Calculated properties

crystal	symmetry	case	theory	remark	result	lab value
K₂SiF₆	No. 164	-	PBEsol	-	ΔHf -3.18 eV per atom	K2SiF6 (Fm-3m): formation enthalpy -2956 kJ/mol, or -3.4041 eV/atom (298 K)
Rb₂SnF₆	No. 164	-	r²SCAN	-	ΔHf -3.00 eV per atom	-
Sc₅Pt₉Si₇	No. 174	-	r²SCAN	-	signed spin polarisation of the current (majority +, minority −) 0.0 %; lowest intraband plasma frequency over all polarization directions 1.13 eV; largest principal value of the plasma frequency tensor 1.80 eV; ρλ product 69.9 10⁻¹⁶ Ω m²; minimum ρλ over the transport axes 42.7 10⁻¹⁶ Ω m²; ρλ along the worst axis 102.6 10⁻¹⁶ Ω m²	-
Nb₃Tl	No. 223	-	PBEsol	-	ΔHf 0.14 eV per atom	-
half-Heusler LiCdSb	-	-	HSE06+D3	-	calculated direct band gap 1.30 eV; crystallographic density Dx 5.76 g/cc; decomposition energy (negative if stable) -58 meV/atom	-
K₂Zn(CO₃)₂	No. 166	-	r²SCAN	-	calculated VBM–CBM gap 3.73 eV	-
FeAs₂	No. 140	-	r²SCAN	-	maximum atomic magnetic moment μ_max 2.84 μB; magnetization 0.67 T; magnitude of the spin polarisation P at the Fermi energy 16 %; FM stabilisation energy against the most favourable competing order 57 meV per magnetic atom	-
TiNBr	No. 166	-	r2SCAN+D4	or more	largest principal value of the conduction-band effective mass tensor 50 m0	-
Sr₂SbI	No. 166	-	r²SCAN	-	high-frequency relative permittivity 5.75	-
KLiTe	No. 194	-	r2SCAN+rVV10	-	ΔHf -1.22 eV per atom	-
Na₂TiF₆	No. 150	-	HSE06, on the structure from r2SCAN+rVV10, of the electrons alone, at long wavelengths	-	n (HSE06) 1.418; birefringence Δn calculated with HSE06 0.011	refractive index 1.412 (hexagonal, at 589 nm, along c)
SrZnIn3	I4mm	-	r²SCAN	-	net magnetization 0.00 μ_B/atom	-
HfBeSi	No. 194	-	linear response in PBEsol	-	electron-phonon coupling constant λ 0.11	-
β-K₂CO₃	-	-	a fit to the RPA's screening (on r2SCAN's bands)	-	range-separation parameter μ 1.40 Å⁻¹	-
SmPt₂Si₂	No. 129	(201) surface plane	r²SCAN	-	surface energy 1.48 J m⁻²	-
half-Heusler ScPtSb	-	-	r2SCAN+rVV10, harmonic	-	1D u_rms(Sb) at 298 K (r2SCAN+rVV10) 0.0665 Å	-
Tl₂HgSiSe₄	No. 121	-	r2SCAN+rVV10	-	crystallographic density Dx 7.39 g/cc; decomposition energy (negative if stable) -1 meV/atom; cohesive energy 3.11 eV per atom	density 7.39 g/cm³ (tetragonal, X-ray density)
orthorhombic PtSi	-	-	r²SCAN	-	crystallographic density Dx 12.29 g/cc; decomposition energy (negative if stable) -32 meV/atom; cohesive energy 5.86 eV per atom; DOS at the Fermi level 0.22 per eV per atom	density 12.4 g/cm³ (300 K)
Heusler ScPd2Al	Fm-3m	-	r²SCAN	-	average volume per atom 15.9 Å^3/atom	-
CeCoSi₂	No. 63	-	PBE	-	crystallographic density Dx 6.31 g/cc; decomposition energy (negative if stable) -23 meV/atom; cohesive energy 5.41 eV per atom; DOS at the Fermi level 0.89 per eV per atom	-
CeNiAl₂	No. 63	U: 5, valence: 3	r2SCAN+U, with Ce³⁺ and U = 5 eV	-	position of the highest occupied 4f level (r2SCAN+U) -2.8 eV; lowest-lying empty 4f level position calculated with r2SCAN + Hubbard U 2.9 eV	-
Ca₂BiBr	No. 166	-	r2SCAN+rVV10	-	ΔHf -1.48 eV per atom	-
Ca2SbCl	R-3m	-	r2SCAN+rVV10	-	calculated VBM–CBM gap 1.21 eV	-
L12 HfAl₃	-	-	PET-OMAD	-	temperature derivative of pressure at constant volume and 300 K from a machine-learned interatomic potential 6.11 MPa/K	-
Tl2CdGeSe4	I-42m	-	r2SCAN+rVV10	-	ΔHf -0.53 eV per atom	-
D019 WIr3	P63/mmc	-	PBEsol	-	line resistivity at 8 nm linewidth and 300 K (square cross-section) 20.7 μΩ-cm	-
Ta4NiSi	P4/mcc	-	r²SCAN	-	signed spin polarisation of the current (majority +, minority −) 0.0 %; lowest intraband plasma frequency over all polarization directions 2.08 eV; largest principal value of the plasma frequency tensor 3.20 eV; ρλ product 20.3 10⁻¹⁶ Ω m²; minimum ρλ over the transport axes 13.9 10⁻¹⁶ Ω m²; ρλ along the worst axis 26.5 10⁻¹⁶ Ω m²	-
δ-K₃AlF₆	-	-	HSE06	-	calculated direct band gap 8.71 eV	-
Cs2KLuI6	Fm-3m	-	r2SCAN+rVV10	-	bulk modulus K 14 GPa	-
α-CsPbI₃	No. 221	-	r2SCAN+rVV10, averaged at 300 K	-	direction-averaged hole mass 0.15 m0	-
LiSbF₆	No. 225	-	r²SCAN	-	high-frequency relative permittivity 1.86; min. optical phonon freq. (Γ point) -52 1/cm; maximum zone-center phonon frequency with LO-TO splitting 709 1/cm	-
ZrBeB	No. 187	-	PBEsol	-	superconducting coherence length in the clean limit 1189 nm; twice the first moment of the Eliashberg function α²F(ω) 852 meV²; London magnetic penetration depth of the defect-free crystal 43 nm; logarithmically averaged phonon energy ħω_log 36.6 meV	-